Within r²SCAN, 15R-SiC [R3m] (at 300 K) is found to have a lattice heat conductivity of 380 W/mK, an isotopically pure lattice thermal conductivity of 430 W/mK, a lattice thermal conductivity at a crystallite size of 100 nm of 89 W/mK, a lattice contribution to the thermal diffusivity of 180 mm²/s, a volumetric heat capacity at constant volume of 2.15 MJ/(m³ K) and an anharmonic phonon line width in % of frequency (heat-capacity-weighted average) of 0.13. As measured, SiC (4H, P63mc) has a thermal conductivity of 4.9 W/(cm K), or 490 W/(m K) (300 K).